- Fe2ILiO6 in R3: r²SCAN largest spin moment on one atom 3.900 μB
- Mg2MoO8Sc2W in C2/m, under uniaxial strain of +0.75% in the [010] direction: r²SCAN (remark: not the ground state) largest spin moment on one atom 1.576 μB, energy relative to the unstrained cell 0.439 meV/atom, uniaxial stress, positive in tension 1.629 GPa
- Br3Cs2F3KMo in Fmm2: BEEF-vdW largest spin moment on one atom 2.541 μB
- CoMnSe4Zn2 in P-42m, +1.5% strain along [001], no Poisson relaxation: SCAN largest spin moment on one atom 4.272 μB